Simulation summary

According to DFT (PBE), the (110) Nowotny–Juza lithium zinc phosphide surface (18.3-Å-thick slab) has a VBM depth below vacuum of 4.12 eV.
At the vdW-DF-cx level, Cd4TeSe3 (space group P-43m) shows a V/N of 29.6 Å3/atom.
According to DFT (r2SCAN), the (100) surface of PtNiGe2 (space group Pmn21) (3.6 Å film) has a mean nearest-neighbour distance of 2.462 Å, a slab thickness d between the centres of the outermost atoms of 2.760 Å and a minimum distance between any two atoms of 2.462 Å.
As measured, SnO2 (P42/mnm) has a band gap of 3.5 eV (rutile). At the PW91 level, rutile SnO2 (space group P42/mnm) shows a calculated direct band gap of 0.973 eV.
At the DFT (PBE) level, the (001) surface of B20 CoGe (space group P213) (9.3 Å film) shows an E_vac − EF of 4.47 eV.
At the MACE-MPA-0 (machine-learned potential) level, a Nb dopant on a Zr site (Nb_Zr) (site 1 of 2) in Zr2HfGeO8 (space group Pm) (sublattice concentration 1/4) (remark: doubtful) shows an energy of substitution of 1.82 eV.
According to HSEsol, the (001) surface of W2MoSi4Ge2 (space group C2) (6.7 Å film) has a calculated band gap of 0.00 eV.
At the DFT (r2SCAN) level, a B dopant on a N site (B_N) (site 1 of 2) in Hf4CN3 (space group R-3m) (sublattice concentration 1/12) shows an energy of substitution of 2.33 eV.
In experiments on bulk Rh (Fm-3m), the band gap is 0 eV (a metal, no gap). At the DFT (PBE) level, the (110) fcc rhodium surface (8.0-Å-thick slab) shows a calculated band gap of 0.00 eV.
According to DFT (PBEsol), the (100) NiCoBaAs2 surface (space group I-4m2) (4.0-Å-thick slab) has an electronic density of states near the Fermi level (within about 0.2 eV) of 0.793 states/eV per atom, an electron spin polarization in an energy window around EF of -35.77 % and a largest atomic spin magnetic moment of 0.612 Bohr magnetons.
According to DFT (PBE), a (11-20) film of HfZr (about 10 Å thick) has an E_vac − EF of 3.14 eV.
According to DFT (LDA), the (110) surface of CoNiSi2 (space group Pmm2) (4.3 Å film) (remark: doubtful: it includes the strain energy of another functional's geometry) has a specific surface energy of 1.70 J/m².
At the revPBE level, the (100) surface of YFe2Si2 (space group I4/mmm) (7.8 Å film) (remark: doubtful) shows an E_vac − EF of 4.25 eV.
At the DFT (PBE) level, L12 Pt3Ni (remark: not the ground state) shows a V/N of 14.5 Å3/atom.
According to MACE-MPA-0 (machine-learned potential), CdAuMg2 (space group Fm-3m) (remark: without LO-TO splitting) has a highest optical phonon frequency at Γ of 216 cm⁻¹.
At the DFT (PBEsol) level, a Ga dopant on a Si site (Ga_Si) (site 5 of 6) in MoSi3C4 (space group Cm) (sublattice concentration 1/12) shows an electronic density of states near the Fermi level (within about 0.4 eV) of 0.241 states/eV per atom.